With transition-state theory on ωB97M-V//r2SCAN+rVV10, we obtain for the reaction [C4H9S]* + ZnEt2 → Et* + [C4H9S]ZnEt (ZnEt2 = diethylzinc) at a full inhibitor layer of butanethiol (bound by BuSH + OH* → C4H9S* + H2O; 3.3 per nm²) on amorphous HfO<sub>2</sub> surface bearing 6.7 OH groups per nm² (A = 1.19 nm², P = 10 Pa) (remark: not checked against measurements; from a constrained structure, not a true saddle; one patch of a glass that a learned potential made; the constraint may raise the top; with estimated vibrations) a lg(k/s⁻¹) for the reaction starting from the adsorbed state, 250 °C of 7.3.